Compound  Space group  Method  Electronic DOS in a window of about ±0.2 eV centered on the Fermi energy [states/eV per atom]
AlIn4N3As2  Cm, #8  PBEsol  0.091